Relaxed structures from a DFT study of the reaction C=C + NH3 → C(NH2)-CH of one molecule with one C=C bond in hydrogenated amorphous carbon (a-C:H) with 36% H (modelled as C96H54)

They can include metastable forms, forms that only their symmetry keeps from distorting, and reference structures, such as a clean host or a free molecule. Many lattices were held, and may come from another functional. Learned potentials proposed many of the starting structures, and made any amorphous part.

A cell of the film after the reaction (96 C, 57 H and 1 N atoms), relaxed in r2SCAN+rVV10:
154
Lattice="10.7473 0.3536 -0.4012 0.3643 10.5451 0.0131 -0.4098 0.0125 10.3852" pbc="T T T"
C 9.971 5.8 -0.086
H 1.186 2.838 -0.038
C 3.367 7.911 0.148
C 6.384 5.503 0.23
C 7.701 5.817 0.221
C 0.401 7.98 0.157
C 9.798 10.349 0.179
H 3.517 2.216 0.282
H 5.825 2.462 0.295
C 8.063 8.337 0.348
H 1.209 4.96 0.434
H 10.711 1.496 0.643
H 3.813 3.925 0.594
H 2.603 6.023 0.727
C 10.276 8.068 0.714
C 6.65 8.757 0.755
C 5.443 6.59 0.855
H 9.018 1.74 1.006
C 8.256 6.943 1.014
C 9.253 9.121 0.974
C 9.828 0.999 1.065
C 9.77 6.723 1.101
H 3.258 8.231 1.189
H 6.676 9.732 1.258
H 4.629 6.093 1.392
C 6.18 7.628 1.752
H 1.507 9.027 2.035
H 2.214 0.59 2.053
H 4.267 1.345 2.187
C 7.499 7.113 2.274
C 8.872 9.329 2.418
C 10.302 6.302 2.45
C 10.04 0.735 2.574
H 3.572 3.721 2.687
H 4.871 9.102 2.749
H 0.372 5.231 2.789
H 1.448 1.896 2.928
H 7.401 6.191 2.859
C 5.514 8.248 2.996
C 1.862 0.886 3.053
H 9.936 1.707 3.074
H 5.875 2.863 3.132
C 8.017 8.241 3.145
N 1.519 9.107 3.05
C 9.322 10.374 3.135
H 10.58 3.885 3.187
C 4.433 1.261 3.27
H 4.475 5.835 3.339
H 5.168 0.461 3.413
H 0.859 8.401 3.38
C 1.094 10.441 3.45
H 8.037 3.805 3.453
H 7.82 2.012 3.559
H 4.881 7.554 3.555
C 3.98 3.698 3.705
C 9.99 6.717 3.711
C 5.032 2.575 3.774
C 6.717 8.667 3.82
C 3.103 0.926 3.999
C 4.681 4.987 3.979
H 1.892 3.38 4.077
C 10.077 3.942 4.142
C 9.038 7.764 4.144
C 8.732 3.925 4.274
C 7.698 1.377 4.42
H 3.551 10.462 4.446
C 8.634 10.716 4.41
H 1.02 10.407 4.54
C 2.806 3.357 4.682
C 10.691 6.162 4.878
C 5.587 5.05 4.955
C 6.8 9.202 5.032
H 6.167 5.957 5.138
C 2.959 1.916 5.193
C 5.472 2.489 5.239
H 2.266 5.308 5.239
H 0.825 1.58 5.309
C 9.182 8.502 5.273
C 10.654 4.644 5.352
C 6.761 1.668 5.517
C 8.186 9.646 5.478
C 8.355 4.206 5.649
H 5.934 9.399 5.661
H 6.374 0.697 5.765
C 2.49 4.387 5.787
H 0.431 8.844 5.759
C 5.751 3.889 5.882
C 10.549 8.488 5.93
C 1.694 1.548 5.974
C 4.284 1.854 6.044
H 4.472 0.786 6.23
C 0.303 6.714 6.202
C 9.477 4.573 6.316
H 10.083 10.797 6.29
H 1.778 0.524 6.377
C 7.177 3.796 6.498
C 1.217 3.975 6.541
H 3.665 5.869 6.712
C 7.382 2.272 6.872
C 3.462 4.824 6.93
C 8.2 10.09 7.02
C 1.511 2.523 7.093
C 4.768 4.048 7.13
H 5.271 6.666 7.103
H 7.402 5.755 7.227
C 9.533 10.862 7.238
C 8.87 1.833 7.306
C 4.248 2.596 7.411
C 0.778 6.292 7.448
H 8.287 9.116 7.514
C 9.838 2.72 7.631
C 7.165 4.768 7.652
C 9.627 4.249 7.789
C 1.169 4.922 7.765
C -0.009 8.424 7.837
C 7.065 10.762 7.804
C 6.477 1.55 7.908
C 2.817 2.469 7.948
C 5.351 6.322 8.142
C 10.368 9.887 8.133
C 5.704 4.825 8.181
C 0.544 2.112 8.258
C 2.609 4.838 8.281
H 2.78 1.445 8.359
C 0.564 7.229 8.397
H 6.431 10.09 8.363
H 0.75 1.065 8.516
H 6.215 6.861 8.539
C 5.147 2.02 8.55
C 8.31 4.431 8.613
H 4.697 1.076 8.889
C 0.218 4.4 8.867
C 2.525 3.444 9.047
H 8.12 3.42 8.997
C 4.17 6.66 8.969
H 5.78 8.698 9.028
C 3.004 6.018 9.097
C 1 3.147 9.315
C 5.733 4.306 9.641
H 7.799 8.304 9.647
H 6.707 3.85 9.748
C 10.569 9.812 9.661
C 4.947 2.996 9.83
C 8.407 5.312 9.818
C 0.712 6.879 9.822
H 2.637 8.74 9.871
H 8.594 10.714 9.897
C 5.257 8.76 9.982
H 4.643 9.668 9.95
C 0.12 5.391 10.062
C 3.464 3.163 10.204
C 2.189 6.667 10.209
C 4.375 7.543 10.152
H 0.72 10.061 10.301

A cell of the film with the gas or its products, at a minimum along the reaction's path (96 C, 57 H and 1 N atoms), relaxed in r2SCAN+rVV10:
154
Lattice="10.3163 0.1272 0.0438 0.1271 10.4999 -0.0639 0.0438 -0.0637 10.2282" pbc="T T T"
C 7.686 4.926 0.003
C 3.023 9.71 -0.029
C 6.017 7.029 0.083
C 3.858 0.293 0.246
C 4.536 6.569 0.187
C 6.444 8.485 0.247
C 8.306 10.011 0.291
C 5.106 4.072 0.412
C 9.774 10.352 0.391
H 9.715 0.928 0.598
H 6.478 1.601 0.705
H 3.961 7.372 0.652
C 1.053 8.358 0.904
C 2.353 9.159 1.013
H 3.895 2.539 1.125
H 8.882 2.897 1.07
C 4.554 5.388 1.137
C 4.819 0.338 1.19
C 8.894 6.727 1.207
C 4.882 2.897 1.436
C 7.871 5.553 1.378
C 5.692 1.574 1.458
C 3.055 5.18 1.468
C 10.256 6.28 1.576
C 6.62 6.411 1.595
C 1.048 6.928 1.558
C 10.3 9.543 1.618
H 0.338 1.704 1.673
C 6.567 8.976 1.719
H 7.312 2.999 1.822
C 7.86 9.912 1.752
H 0.355 4.051 1.855
C 8.378 3.062 2.028
C 5.225 9.642 1.968
C 5.42 5.808 2.24
C 2.255 6.35 2.244
C 8.995 9.037 2.32
C 10.11 5.004 2.363
H 2.96 7.157 2.432
C 8.514 7.632 2.359
C 7.001 7.661 2.419
C 2.808 9.51 2.365
H 2.406 3.245 2.488
C 8.555 4.556 2.461
C 3.123 4.069 2.613
H 4.921 6.701 2.602
C 10.316 1.464 2.691
C 4.201 9.114 2.651
C 7.66 0.654 2.789
C 6.325 1.321 2.789
C 4.534 3.506 2.814
C 0.542 10.354 2.765
C 8.777 1.842 2.945
C 1.948 10.083 3.211
H 8.891 7.163 3.269
H 4.382 8.28 3.324
H 0.577 1.919 3.366
C 5.344 4.797 3.396
H 9.061 9.272 3.377
H 6.64 7.585 3.455
C 1.829 5.785 3.647
C 0.417 5.183 3.687
H 10.308 10.195 3.714
H 7.748 0.147 3.754
C 5.661 1.595 3.93
C 4.501 2.485 3.927
C 8.063 4.67 3.951
C 2.905 4.777 3.97
H 4.121 6.512 4.014
H 10.112 6.118 4.132
H 8.253 5.696 4.243
C 4.263 5.471 4.305
H 6.482 3.343 4.394
C 6.541 4.42 4.356
H 1.843 6.617 4.355
C 8.731 2.215 4.473
C 0.194 3.992 4.54
H 3.285 0.077 4.723
C 2.365 10.263 4.654
C 9.04 3.736 4.776
H 9.564 1.641 4.909
C 3.623 2.616 4.942
C 2.621 3.737 5.045
C 1.19 3.314 5.114
H 6.399 0.076 5.197
H 1.653 0.555 5.2
C 6.281 1.159 5.236
H 4.248 8.384 5.361
H 8.966 8.691 5.367
C 2.234 8.997 5.45
C 7.564 1.917 5.455
H 9.199 6.531 5.566
H 0.984 2.44 5.732
C 4.823 5.501 5.697
H 7.357 9.368 5.666
H 3.652 1.936 5.791
C 6.03 4.895 5.782
C 3.253 8.162 5.753
H 1.239 8.755 5.833
H 2.831 4.212 6.023
H 5.624 1.373 6.085
C 8.168 8.79 6.111
C 8.337 6.381 6.205
C 8.773 3.794 6.288
C 7.729 2.712 6.513
H 1.114 5.449 6.638
C 7.672 7.461 6.58
C 3.169 7.081 6.721
H 9.702 3.534 6.806
C 4.079 6.051 6.83
C 8.22 5.1 6.934
C 6.696 4.701 7.159
C 0.996 6.198 7.419
C 8.622 9.41 7.428
H 8.672 10.505 7.402
H 5.782 7.974 7.489
C 6.879 3.243 7.551
C 1.996 7.141 7.631
H 9.611 9.022 7.682
C 6.79 7.676 7.809
H 4.09 4.26 7.965
C 4.35 5.322 8.134
H 2.572 10.018 8.149
H 1.271 2.844 8.234
C 8.986 5.44 8.229
C 10.155 6.393 8.224
H 0.171 1.633 8.32
N 1.17 1.838 8.369
C 5.945 5.27 8.421
H 3.861 8.867 8.403
C 7.533 8.924 8.405
H 6.804 9.744 8.46
H 9.391 4.495 8.62
C 1.892 8.07 8.688
C 2.882 9.181 8.801
C 6.719 3.011 8.858
C 6.665 6.524 8.88
H 1.458 1.638 9.327
H 7.03 2.072 9.306
C 8.041 6.031 9.281
C 10.079 7.287 9.292
C 3.678 5.76 9.425
C 0.867 7.929 9.638
C 6.355 4.241 9.669
H 2.016 4.388 9.713
H 10.379 10.07 9.708
H 3.816 1.066 9.77
H 4.41 3.738 9.896
C 7.893 8.611 9.854
H 5.81 9.084 9.935
H 7.686 0.229 10.03
C 8.761 7.233 10.002
H 8.491 4.1 10.094
C 2.748 5.062 10.158

A cell of the film after the reaction (96 C, 57 H and 1 N atoms), relaxed in r2SCAN+rVV10:
154
Lattice="10.3163 0.1272 0.0438 0.1271 10.4999 -0.0639 0.0438 -0.0637 10.2282" pbc="T T T"
C 4.478 6.585 0.037
C 3.796 0.286 0.093
C 6.375 8.492 0.102
C 8.228 10.023 0.143
C 9.695 10.366 0.244
C 5.057 4.097 0.262
H 9.638 0.941 0.463
H 6.398 1.615 0.544
H 3.901 7.391 0.495
C 0.97 8.372 0.758
H 3.843 2.605 0.94
H 8.895 2.918 0.934
C 2.272 9.164 0.881
C 4.752 0.343 1.039
C 4.495 5.41 0.988
C 8.827 6.735 1.065
C 7.81 5.559 1.236
C 5.622 1.591 1.308
C 4.828 2.936 1.288
C 2.997 5.213 1.321
C 10.19 6.295 1.433
C 0.978 6.947 1.411
H 0.316 1.687 1.539
C 6.558 6.417 1.451
C 10.213 9.544 1.464
H 7.297 2.99 1.627
C 6.492 8.983 1.576
C 7.784 9.921 1.603
H 0.305 4.072 1.722
C 5.146 9.645 1.83
C 8.352 3.068 1.873
H 3.177 1.586 2.131
C 5.358 5.82 2.094
C 2.192 6.383 2.089
C 10.055 5.023 2.224
C 8.442 7.638 2.212
C 8.911 9.04 2.164
C 8.503 4.563 2.317
H 2.895 7.191 2.27
C 6.932 7.667 2.274
C 2.709 9.445 2.256
H 2.308 3.35 2.371
H 4.86 6.715 2.448
C 3.063 4.133 2.478
C 4.126 9.099 2.524
C 7.6 0.667 2.638
C 6.27 1.341 2.634
C 10.279 1.45 2.554
C 0.446 10.324 2.62
C 4.469 3.55 2.677
C 8.738 1.847 2.797
N 3.245 1.531 3.139
H 8.821 7.174 3.125
C 1.811 9.964 3.11
H 0.556 1.879 3.236
H 4.345 8.28 3.205
H 8.971 9.272 3.221
H 3.555 0.585 3.301
C 5.281 4.814 3.262
H 6.572 7.588 3.311
C 0.365 5.209 3.546
C 1.771 5.833 3.498
H 10.17 10.196 3.549
H 7.68 0.162 3.604
C 4.295 2.398 3.688
C 5.618 1.647 3.766
C 8.014 4.671 3.807
C 2.86 4.846 3.841
H 4.1 6.567 3.868
H 10.054 6.136 3.996
H 8.202 5.698 4.099
C 6.485 4.44 4.22
C 4.223 5.528 4.171
H 1.767 6.677 4.189
C 8.691 2.225 4.327
H 6.402 3.362 4.274
C 0.158 4.005 4.387
C 9.003 3.743 4.628
C 2.091 10.123 4.588
H 9.52 1.648 4.766
H 3.099 10.505 4.754
C 1.174 3.337 4.944
H 6.339 0.123 5.022
C 2.575 3.843 4.955
H 1.275 0.368 5.07
C 6.23 1.208 5.075
C 3.721 2.81 5.051
H 4.074 8.433 5.247
H 8.861 8.734 5.203
C 7.522 1.939 5.307
H 9.15 6.557 5.42
C 2.011 8.85 5.351
H 3.345 1.904 5.542
H 0.983 2.44 5.537
C 5.999 4.952 5.638
C 4.796 5.565 5.56
C 3.106 8.122 5.646
H 7.247 9.381 5.551
H 4.496 3.211 5.702
H 1.039 8.521 5.721
H 5.576 1.408 5.928
H 2.653 4.41 5.898
C 8.081 8.812 5.968
C 8.738 3.809 6.143
C 8.293 6.401 6.064
C 7.689 2.733 6.365
C 7.613 7.473 6.437
H 1.052 5.413 6.541
C 3.103 7.054 6.616
H 9.665 3.548 6.664
C 4.046 6.065 6.708
C 8.178 5.117 6.789
C 6.653 4.722 7.013
C 0.939 6.171 7.311
H 5.72 7.973 7.343
C 8.55 9.422 7.284
H 8.608 10.517 7.269
C 6.833 3.261 7.4
C 1.941 7.105 7.532
H 9.537 9.024 7.529
C 6.729 7.681 7.665
H 4.046 4.263 7.821
C 4.312 5.322 7.997
H 2.482 10.008 8.018
C 8.926 5.446 8.092
C 10.092 6.391 8.099
C 5.899 5.278 8.28
H 3.785 8.877 8.266
C 7.464 8.932 8.262
H 6.731 9.749 8.314
H 9.325 4.498 8.48
C 1.826 8.057 8.563
C 6.673 3.026 8.706
C 6.608 6.533 8.738
C 2.805 9.177 8.671
C 7.981 6.04 9.14
H 6.994 2.088 9.151
C 10.008 7.296 9.153
C 3.625 5.764 9.278
C 6.308 4.253 9.522
C 0.792 7.937 9.5
H 3.75 1.054 9.611
H 1.972 4.385 9.564
H 10.301 10.096 9.559
H 4.366 3.761 9.742
C 7.822 8.622 9.71
H 5.739 9.087 9.789
H 7.606 0.239 9.881
C 8.693 7.244 9.861
H 8.439 4.112 9.955
C 2.693 5.07 10.012
C 7.675 4.871 10.09
C 2.994 9.646 10.07
C 6.001 6.974 10.165

A cell of the film with the gas or its products, at a minimum along the reaction's path (96 C, 57 H and 1 N atoms), relaxed in r2SCAN+rVV10:
154
Lattice="10.7473 0.3536 -0.4012 0.3643 10.5451 0.0131 -0.4098 0.0125 10.3852" pbc="T T T"
C 9.925 5.84 -0.111
C 0.371 8.024 0.149
C 3.322 7.956 0.098
C 9.732 10.379 0.122
C 6.338 5.539 0.206
C 7.655 5.853 0.196
H 3.473 2.247 0.269
H 5.782 2.491 0.275
C 8.026 8.37 0.318
H 1.163 5.002 0.42
H 10.509 1.636 0.521
H 3.775 3.957 0.581
H 2.567 6.08 0.713
C 10.246 8.111 0.71
C 6.611 8.793 0.72
C 5.398 6.628 0.832
H 8.801 1.747 0.902
C 9.209 9.159 0.941
C 9.673 1.079 0.964
C 8.215 6.98 0.985
C 9.727 6.758 1.079
H 3.193 8.304 1.127
H 6.635 9.772 1.217
H 4.585 6.141 1.379
C 6.143 7.668 1.721
H 4.157 1.357 2.16
C 7.463 7.156 2.243
H 1.665 1.827 2.415
C 10.235 6.307 2.428
C 8.835 9.381 2.381
C 9.932 0.864 2.474
H 3.481 3.736 2.676
H 4.83 9.119 2.735
H 0.288 5.217 2.766
H 7.365 6.237 2.834
H 1.442 7.697 2.799
H 9.722 1.834 2.944
C 5.488 8.272 2.974
C 1.725 0.994 3.125
H 5.78 2.86 3.095
C 7.988 8.287 3.11
C 9.28 10.435 3.085
C 4.327 1.268 3.24
H 10.549 3.876 3.182
C 0.633 0.23 3.326
H 4.343 5.85 3.343
H 5.051 0.458 3.38
H 7.997 3.828 3.427
N 2.271 7.508 3.366
H 2.766 8.397 3.436
H 7.716 2.05 3.516
H 4.883 7.55 3.527
C 4.944 2.579 3.75
C 3.898 3.706 3.69
C 9.936 6.734 3.688
C 6.69 8.709 3.788
C 2.997 0.941 3.973
C 4.599 4.998 3.959
H 1.812 3.37 4.074
C 10.034 3.952 4.13
C 9.009 7.807 4.108
H 1.092 9.959 4.059
C 8.688 3.943 4.253
H 1.924 7.29 4.301
C 7.631 1.415 4.381
H 3.421 10.477 4.428
C 8.596 10.768 4.368
C 2.729 3.361 4.674
C 5.518 5.062 4.923
C 10.632 6.18 4.861
C 6.773 9.242 4.999
H 6.093 5.972 5.104
C 2.888 1.925 5.194
C 5.406 2.5 5.214
H 2.208 5.311 5.217
C 9.153 8.547 5.235
H 0.766 1.504 5.344
C 10.602 4.66 5.339
C 8.159 9.691 5.44
C 6.702 1.689 5.487
C 8.303 4.231 5.625
H 5.91 9.425 5.637
H 6.325 0.715 5.737
H 0.403 8.87 5.74
C 2.429 4.397 5.773
C 5.691 3.905 5.853
C 10.51 8.517 5.907
C 1.643 1.539 5.997
C 4.224 1.864 6.027
H 4.417 0.797 6.216
C 0.249 6.736 6.184
C 9.423 4.597 6.297
H 10.052 10.834 6.268
H 1.773 0.531 6.431
C 7.123 3.818 6.469
C 1.162 3.991 6.531
H 3.612 5.883 6.684
C 7.331 2.297 6.841
C 3.408 4.84 6.91
C 8.166 10.123 6.986
C 1.457 2.538 7.093
C 4.714 4.066 7.108
H 5.22 6.683 7.072
C 9.133 0.35 7.2
H 7.347 5.776 7.198
C 8.823 1.863 7.281
C 4.194 2.613 7.396
C 0.727 6.317 7.431
C 10.697 8.808 7.413
H 8.252 9.144 7.47
C 9.788 2.75 7.619
C 7.112 4.79 7.625
C 1.119 4.947 7.749
C 6.663 0.243 7.761
C 9.577 4.279 7.772
C 6.431 1.575 7.88
C 2.765 2.493 7.943
C 5.302 6.343 8.112
C 10.333 9.92 8.111
C 5.653 4.846 8.155
C 0.491 2.14 8.26
C 2.56 4.865 8.264
H 6.401 10.11 8.336
H 2.729 1.473 8.364
C 0.517 7.259 8.378
H 0.694 1.095 8.526
C 5.101 2.043 8.53
H 6.169 6.882 8.505
C 8.26 4.462 8.591
H 4.657 1.098 8.875
C 0.169 4.433 8.853
C 4.125 6.687 8.942
C 2.477 3.475 9.036
H 8.071 3.453 8.981
H 5.747 8.716 8.992
C 2.958 6.048 9.074
C 0.95 3.182 9.308
C 5.686 4.335 9.619
H 7.766 8.335 9.617
C 10.532 9.853 9.64
H 6.661 3.882 9.727
C 4.902 3.024 9.811
C 8.36 5.349 9.792
C 0.671 6.918 9.805
H 2.601 8.768 9.796
H 8.528 10.686 9.812
C 5.22 8.789 9.945
H 4.609 9.698 9.903
C 0.076 5.428 10.044
C 4.332 7.576 10.121
C 3.419 3.194 10.191
C 2.147 6.706 10.184
H 0.728 2.893 10.343
H 0.671 10.108 10.296

A cell of the film after the reaction (96 C, 57 H and 1 N atoms), relaxed in r2SCAN+rVV10:
154
Lattice="10.7473 0.3536 -0.4012 0.3643 10.5451 0.0131 -0.4098 0.0125 10.3852" pbc="T T T"
C 3.861 3.177 -0.134
C 9.973 5.874 -0.064
H 1.171 2.88 0.037
C 3.527 7.92 0.082
C 6.402 5.491 0.23
C 7.713 5.819 0.232
C 9.647 10.363 0.193
H 3.502 2.25 0.342
H 5.81 2.469 0.327
C 8.098 8.316 0.349
C 0.643 8.221 0.437
H 1.21 5.025 0.508
H 10.46 1.607 0.58
H 3.818 3.958 0.636
H 2.685 6.073 0.737
C 6.673 8.754 0.684
C 5.471 6.585 0.806
C 9.62 1.064 1.032
H 8.758 1.746 0.977
C 8.251 6.946 1.031
C 9.196 9.132 1.021
H 2.225 9.524 0.955
C 10.36 8.14 1.078
H 3.577 8.247 1.112
H 6.675 9.75 1.147
C 9.747 6.733 1.16
H 4.628 6.118 1.324
N 1.523 8.932 1.375
C 6.171 7.651 1.705
H 10.857 8.287 2.03
H 1.945 8.328 2.075
H 4.13 1.323 2.221
C 7.468 7.133 2.268
C 8.765 9.381 2.43
C 9.89 0.853 2.539
H 1.612 1.871 2.522
C 10.182 6.187 2.508
H 3.481 3.7 2.731
H 4.858 9.134 2.7
H 0.187 5.052 2.853
H 7.343 6.214 2.853
C 5.481 8.264 2.944
H 9.668 1.818 3.009
H 5.774 2.806 3.143
C 9.239 10.416 3.14
C 1.679 1.022 3.212
C 7.97 8.252 3.155
C 4.298 1.236 3.302
H 10.614 3.762 3.282
H 4.457 5.789 3.32
C 0.596 0.242 3.394
H 5.012 0.418 3.446
H 8.057 3.753 3.483
H 4.831 7.554 3.469
H 7.704 2.02 3.578
C 3.903 3.676 3.744
C 4.939 2.539 3.804
C 9.911 6.665 3.762
C 6.663 8.662 3.815
C 2.963 0.933 4.038
C 4.632 4.956 3.991
H 1.82 3.354 4.138
H 1.072 9.948 4.099
C 10.082 3.88 4.214
C 8.996 7.768 4.154
C 8.736 3.875 4.317
C 7.615 1.384 4.441
C 8.566 10.733 4.423
H 3.37 10.462 4.478
C 2.736 3.345 4.737
C 10.614 6.14 4.945
C 5.55 5.021 4.958
C 6.735 9.205 5.024
H 6.161 5.913 5.104
C 2.886 1.91 5.262
C 5.406 2.467 5.268
H 2.212 5.302 5.287
C 9.126 8.511 5.283
H 0.768 1.485 5.43
C 10.627 4.619 5.413
C 6.696 1.657 5.545
C 8.123 9.653 5.478
H 5.865 9.414 5.645
C 8.333 4.185 5.678
H 6.316 0.687 5.798
C 2.442 4.38 5.832
H 0.377 8.823 5.824
C 5.709 3.872 5.899
C 10.469 8.475 5.981
C 1.649 1.526 6.075
C 4.226 1.838 6.085
H 4.413 0.768 6.27
C 0.214 6.699 6.274
H 10.023 10.795 6.316
C 9.447 4.556 6.36
H 1.787 0.52 6.511
C 7.149 3.778 6.514
C 1.181 3.977 6.603
H 3.64 5.851 6.729
C 7.339 2.269 6.896
C 3.433 4.81 6.958
H 5.297 6.58 7.035
C 8.123 10.095 7.018
C 1.473 2.525 7.169
C 4.737 4.028 7.154
H 7.387 5.728 7.239
C 8.829 1.835 7.344
C 9.458 10.86 7.256
C 4.207 2.585 7.452
C 0.729 6.313 7.521
C 10.645 8.771 7.487
H 8.202 9.119 7.508
C 9.804 2.72 7.689
C 7.153 4.744 7.67
C 9.608 4.26 7.836
C 1.146 4.941 7.817
C 6.997 10.767 7.808
C 6.433 1.555 7.934
C 2.783 2.476 8.011
C 5.363 6.276 8.085
C 5.696 4.793 8.187
C 10.23 9.87 8.165
C 0.511 2.126 8.339
C 2.589 4.844 8.311
H 2.747 1.456 8.435
H 6.352 10.099 8.354
H 6.227 6.821 8.473
C 0.527 7.268 8.474
H 0.726 1.084 8.607
C 5.113 2.02 8.589
C 8.304 4.443 8.646
H 4.667 1.077 8.937
C 0.207 4.435 8.927
C 4.197 6.63 8.902
H 5.953 8.581 8.949
H 8.124 3.443 9.063
C 2.504 3.463 9.1
C 3.018 6.025 9.086
C 0.977 3.179 9.385
C 5.731 4.298 9.655
H 7.885 8.262 9.655
H 4.75 9.6 9.726
C 10.419 9.891 9.664
H 6.699 3.829 9.754
C 8.421 5.35 9.829
H 2.792 8.759 9.821
C 4.93 3.002 9.863
C 0.77 6.984 9.909
C 5.361 8.699 9.856
H 8.4 10.664 9.931
C 4.471 7.505 10.048
C 0.135 5.464 10.126
C 2.257 6.712 10.213
H 0.455 10.298 10.209

A cell of the film with the gas or its products, at a minimum along the reaction's path (96 C, 57 H and 1 N atoms), relaxed in r2SCAN+rVV10:
154
Lattice="10.3163 0.1272 0.0438 0.1271 10.4999 -0.0639 0.0438 -0.0637 10.2282" pbc="T T T"
C 3.726 0.378 0.045
C 6.324 8.569 0.039
C 8.183 10.091 0.11
C 4.988 4.154 0.186
C 9.647 10.434 0.206
H 9.588 1.009 0.418
H 3.849 7.454 0.433
H 6.372 1.666 0.499
C 0.92 8.439 0.706
C 2.209 9.251 0.806
H 3.792 2.614 0.902
H 8.755 2.973 0.861
C 4.436 5.465 0.909
C 4.696 0.421 0.982
C 8.777 6.798 0.999
C 5.581 1.647 1.248
C 4.776 2.974 1.214
C 2.939 5.252 1.236
C 7.755 5.625 1.161
C 0.928 7.002 1.345
C 10.138 6.352 1.36
C 6.504 6.483 1.361
C 10.168 9.618 1.425
H 0.229 1.779 1.473
C 6.436 9.048 1.514
H 7.189 3.077 1.621
H 0.234 4.119 1.632
C 7.736 9.984 1.565
C 5.087 9.72 1.749
C 8.255 3.141 1.821
C 5.305 5.882 2.01
C 2.14 6.419 2.014
C 9.994 5.073 2.141
C 8.392 7.698 2.147
C 8.867 9.104 2.127
C 8.438 4.634 2.248
H 2.845 7.225 2.2
C 6.881 7.718 2.19
C 2.661 9.601 2.156
H 2.298 3.312 2.257
C 3.012 4.138 2.383
H 4.81 6.776 2.375
C 4.048 9.181 2.399
C 10.197 1.543 2.489
C 7.546 0.731 2.593
C 6.21 1.391 2.586
C 4.426 3.579 2.591
C 0.401 10.428 2.568
C 8.662 1.927 2.74
H 4.227 8.324 3.033
C 1.799 10.144 3.018
H 8.762 7.228 3.06
H 0.461 1.989 3.167
C 5.23 4.872 3.168
H 6.516 7.587 3.205
H 8.934 9.322 3.189
C 1.716 5.853 3.414
C 0.307 5.258 3.459
H 10.158 10.28 3.514
H 7.641 0.235 3.564
C 5.551 1.666 3.728
C 4.391 2.559 3.71
C 2.791 4.848 3.738
C 7.95 4.76 3.74
H 4.011 6.582 3.768
H 10.005 6.198 3.897
H 8.14 5.789 4.029
C 6.425 4.511 4.138
C 4.145 5.546 4.069
H 1.726 6.685 4.119
H 5.878 9.275 4.086
H 6.367 3.435 4.189
C 8.62 2.312 4.266
C 0.083 4.079 4.324
C 2.16 10.323 4.47
H 3.098 0.078 4.567
C 8.932 3.83 4.566
H 9.449 1.734 4.705
C 3.506 2.689 4.717
C 2.509 3.814 4.821
H 3.684 8.177 4.766
N 5.55 8.664 4.826
H 1.487 0.679 4.947
C 1.078 3.404 4.902
C 6.19 1.273 5.044
H 6.373 0.203 5.068
H 6.285 8.012 5.094
C 7.456 2.039 5.246
H 9.186 6.566 5.383
C 2.839 8.118 5.433
H 9.307 8.703 5.444
C 1.932 9.118 5.363
H 7.751 9.525 5.377
H 0.862 2.54 5.532
C 4.693 5.595 5.462
H 3.539 2.006 5.564
C 5.91 5.003 5.556
H 5.329 9.236 5.637
H 2.727 4.293 5.795
H 5.529 1.496 5.888
C 8.301 6.469 5.999
C 8.384 8.895 6.003
H 1.072 9.14 6.033
C 8.673 3.893 6.08
C 7.628 2.822 6.306
C 7.725 7.594 6.401
H 0.984 5.506 6.464
C 2.963 7.13 6.481
H 9.602 3.639 6.601
C 3.939 6.158 6.585
C 8.11 5.195 6.718
C 6.582 4.81 6.931
C 0.865 6.255 7.243
H 5.769 8.065 7.23
C 6.764 3.352 7.328
H 8.49 0.148 7.363
C 8.62 9.553 7.351
C 1.861 7.193 7.461
C 6.768 7.792 7.588
H 3.984 4.381 7.721
H 9.585 9.234 7.743
C 4.242 5.443 7.899
H 2.474 10.061 7.93
C 8.863 5.517 8.029
C 10.03 6.46 8.042
C 5.833 5.383 8.188
H 3.747 8.904 8.223
C 7.458 9.036 8.225
H 6.719 9.848 8.266
H 9.258 4.564 8.408
C 1.769 8.13 8.504
C 6.594 3.114 8.63
C 2.767 9.237 8.605
C 6.57 6.624 8.656
H 6.902 2.173 9.078
C 7.924 6.11 9.076
C 9.953 7.364 9.098
C 3.565 5.852 9.197
C 6.232 4.336 9.445
C 0.739 8.005 9.447
H 1.914 4.465 9.463
H 10.257 10.165 9.525
H 3.671 1.157 9.579
H 4.291 3.816 9.671
C 7.776 8.697 9.669
H 5.696 9.172 9.725
C 8.64 7.313 9.804
H 7.559 0.308 9.853
H 8.363 4.171 9.873
C 2.639 5.139 9.92
C 7.608 4.939 10.017
C 2.936 9.728 9.998
C 5.947 7.051 10.086
C 4.466 6.587 10.191
